Compound  System  Theory  Remark  Ga 2p core-level binding energy shift relative to the Ga average in the defect-free film [eV]
amorphous InGaZnO4 of low density (5.53 g/cm³)  Ga atom (with a share of the trapped electrons; neighbours O at 1.86, 1.88 and 2.03 Å; nearest metal Zn at 2.42 Å; 1.43 Å from the defect) at an O vacancy (charge 0; the missing O was bonded to 1 Ga and 2 Zn; nearest metals Ga at 1.4 Å, Zn at 1.8 Å, Ga at 2.9 Å, Zn at 3.1 Å and Ga at 3.8 Å)  LAK ΔSCF on r²SCAN geometries  not checked against measurements; a learned potential made the glass  -0.80